When a complex of H at an interstitial site and Ta on the Hf site in o-hafnium oxide in Pca21 (charge -3, spin 1/2, about C1 symmetry, nucleus: Ta with 1 H at 1.79 Å and 6 O at 2.11 to 2.35 Å, part of the defect and with the most spin) is calculated with DD-PBE0 on HSE06 geometries (remark: transition-metal guests' couplings missed their lab check; the electron may be partly the host's own; the orbital term is left out, and may be large; the isotropic part lacks core polarization), the A_dip(¹⁸¹Ta) (A∥ = A_iso + 2A_dip) is 49.7 MHz.